| compound | symmetry | case | functional | remark | result |
|---|---|---|---|---|---|
| Al₈Y₃La | P4̄m2 | neutral lanthanum antisite on the yttrium site (La_Y) (next to 12 Al, 2 La and 2 Y), pure-element reservoirs, 24-atom supercell | PBEsol | doubtful: it includes the strain energy of another functional's geometry | E_f 0.06 eV |
| Al₂CuCo | P4/mmm | - | vdW-DF-cx | doubtful: it includes the strain energy of another functional's geometry | formation enthalpy -0.42 eV per atom |
| Si₁₂CN₁₅ | Pm | - | r2SCAN | - | largest local magnetic moment (spin contribution) 0.386 μ_B |
| ordered GaSb₀.₂₅As₀.₇₅ | P3m1 | germanium atom occupying a gallium lattice site (Ge_Ga) (site 3 of 4), sublattice concentration 1/16 | PBEsol | - | cell length a 4.110 Å; c lattice constant 13.42 Å; average nearest-neighbor distance at the 4-coordinate dopant site 2.568 Å; change in average atomic volume 0.553 % |
| ordered Hf₀.₅Zr₀.₅O₂ | Cmmm | - | SevenNet-0 (machine-learned potential) | - | formation enthalpy -3.45 eV per atom |
| ZrSe₃ | P2₁/m | 2D form, 2 ML | r2SCAN+rVV10 | - | IP 5.43 eV |
| Cs₂TeBr₃Cl₃ | Fmm2 | - | r2SCAN | - | direction-averaged hole mass mh (harmonic mean) 1.462 m_e |
| CoNiCu | I4mm | (100) surface, 3.7 Å film | PBEsol | - | γ_surf 2.52 J/m^2 |
| HgCd₂Te₃ | I4̄m2 | neutral mercury-site vacancy (V_Hg), pure-element reservoirs, 30-atom supercell | LDA | - | E_f 1.83 eV |
| omega-Ti | - | neutral vacancy (V_Ti) (14-fold site), 36 atoms per supercell | r2SCAN | - | density of states within about 0.4 eV of the Fermi energy 1.101 states/eV per atom |
| Co | - | (0001) slab, ~14 Å thick, outermost Co replaced by Rh | PBE | - | density of states within about 0.2 eV of the Fermi energy 1.109 states/eV per atom; spin polarisation of the electronic states near the Fermi level -36.21 %; largest local magnetic moment (spin contribution) 1.814 μ_B |
| FeAuTe₂ | P3̄m1 | (101̄0) face, t_film = 14.3 Å | PW91 | doubtful: it includes the strain energy of another functional's geometry | γ_surf 0.47 J/m^2 |
| delta-WN | P6̄m2 | - | LDA | - | density of states within about 0.4 eV of the Fermi energy 0.499 states/eV per atom |
| NiIr₂RuSi₈ | Cmmm | gallium atom occupying an iridium lattice site (Ga_Ir), sublattice concentration 1/4 | PBEsol | - | density of states within about 0.4 eV of the Fermi energy 0.289 states/eV per atom |
| Ag₃In | I4/mmm | - | PBE | - | density of states within about 0.4 eV of the Fermi energy 0.310 states/eV per atom; ΔH_mix from the I4/mmm end members In and Ag -40.37 meV atom⁻¹ |
| Bi₂InTl | Pmma | (100) face, t_film = 7.2 Å | r2SCAN | doubtful: it includes the strain energy of another functional's geometry | γ_surf 0.28 J/m^2 |